Computed values

We ran r²SCAN+U on Ba2MnTiO6 (space group #166) and found that its calculated bandgap is 1.92 eV. When Er2FeCo2 (space group Immm) is calculated with DFT-r2SCAN, the shear modulus is 30 GPa and the elastic modulus (E) is 82 GPa.